Simulation summary

| Formula | Symmetry | Functional | Theoretical smallest direct gap [eV] |
|---|---|---|---|
| ordered Sn0.375Si0.625 | P-43m, cubic | GW (G0W0 from PBE) | 0.932 |